Mg3SeTe2 (Imm2), +2.25% biaxial strain in the (010) plane | LAK | calculated band gap: 2.86 eV
cubic diamond (C), at 4 GPa | GW (G0W0@PBE) | calculated band gap: 5.50 eV; vs experiment: C (diamond, Fd-3m) at ambient pressure: band gap = 5.4 eV (298 K)
YInAl2N4 (Pmm2) | PBEsol0 | calculated band gap: 3.13 eV
zinc-blende GaP (F-43m), +4.5% shear strain between [110] and [001] | GW (G0W0@PBE) | calculated band gap: 1.86 eV; vs experiment: unstrained GaP (zinc blende, F-43m): band gap = 2.26 eV (indirect)